## O interstitial (O_i) near the interface, m-HfO2(001) on a-SiO2, 0.3 Å into the monoclinic HfO2 from interface 2, bonded to 2 O at charge +2, bonded to 2 Hf + 1 Si at charge -2, Fermi level at the VBM of monoclinic HfO2, against O2 molecules
DFT (r2SCAN) results
remark: one site in one model; the defect moves or rebonds away from this site; its depth differs with its charge; not checked against measurements
ΔEf, charge state +1: -0.31 eV

## H interstitial near the amorphous La2O3/amorphous HfO2 interface, 1.2 Å into the amorphous La2O3 from interface 1, bonded to 1 O at charge +1, bonded to 3 La at charge -1, Fermi level at the VBM of amorphous La2O3, against H2 molecules
DFT (r2SCAN) results
remark: one site in one model; includes a wider rearrangement of the stack; the H stays a proton, with its electrons on the stack's own atoms; not converged with the cell's size; not checked against measurements
ΔEf, charge state 0: 0.96 eV